PBEsol gives the coincidence interface of RuAl(110) with Si-terminated 3C-SiC(111) (matched at 13:20 surface cells, rotated by 16.1°, SiC strained by 0.8% and -1.3%) (remark: not checked against measurements; an idealized interface; its electronic or magnetic state is unsure) a W_sep for cleavage within the RuAl, interfacial RuAl layer left on the interface of 4.37 J m⁻².